| Formula | Space group | Theory | Shear modulus [GPa] | E [GPa] |
|---|---|---|---|---|
| CuGe<sub>2</sub> (copper germanide) | Fm-3m, no. 225 | r2SCAN | 5 | 15 |
| Y6Pd16Ga7 | Fm-3m | r2SCAN | 45 | 121 |
| B<sub>2</sub>MoO<sub>6</sub> | Pmn2<sub>1</sub>, no. 31 | r2SCAN | 23 | 51 |
| Li2CaMgAl2N4 | P21/c | r2SCAN | 80 | 196 |
| intermetallic TbMg<sub>2</sub>Ni | Cmcm, no. 63 | r2SCAN | 28 | 72 |
| GeMg<sub>7</sub>NaO<sub>32</sub>V<sub>15</sub> | P1, no. 1 | r2SCAN+U | 67 | 177 |
| WFeSi (tungsten iron silicide) | F-43m, no. 216 | r2SCAN | 136 | 347 |
| Al<sub>4</sub>CuNa<sub>2</sub>PtSi<sub>2</sub> | I4/mmm, no. 139 | r2SCAN | 40.4 | 99.4 |
| Cs2Cu2TiSnO6 | P2/c | r2SCAN+rVV10 | 10 | 27 |
| Al<sub>5</sub>Sb<sub>3</sub>Te<sub>3</sub> | I2<sub>1</sub>2<sub>1</sub>2<sub>1</sub>, no. 24 | r2SCAN+rVV10 | 25 | 62 |
| Ba<sub>2</sub>Pd<sub>6</sub>Si (barium palladium silicide) | R-3m, no. 166 | r2SCAN | 30 | 82 |
| MgZn2-type Tc<sub>2</sub>Th | - | r2SCAN | 13 | 37 |
| ZrTiB4 | P6/mmm | r2SCAN | 250 | 562 |
| In3PS3 | Pmn21 | r2SCAN+rVV10 | 15 | 39 |
| TlFe(CO3)(SeO3) | R3 | r2SCAN+U+rVV10 | 23 | 61 |
| NiAs-type RhTe | - | r2SCAN+rVV10 | 40 | 111 |
| intermetallic ScNbFeAl<sub>3</sub> | P-3m1, no. 164 | r2SCAN | 88 | 213 |
| InZr2N3 | P-3m1 | r2SCAN | 51 | 136 |
| K₆Mo₃O₁₃Rb | P1̄, no. 2 | r2SCAN+U | 12 | 31 |
| Na3SbO4 | P2/c | r2SCAN+rVV10 | 54 | 133 |
| BrKO<sub>16</sub>Sr<sub>7</sub>TeV<sub>4</sub> | P1, no. 1 | r2SCAN | 18 | 47 |
| C<sub>12</sub>CrFe<sub>11</sub>O<sub>36</sub> | P-1, no. 2 | r2SCAN+U | 36 | 98 |
| Mg4Co2Rh5P6 | I4/mmm | r2SCAN | 90 | 229 |
| TiSe5 | Cmcm | r2SCAN+rVV10 | 16 | 42 |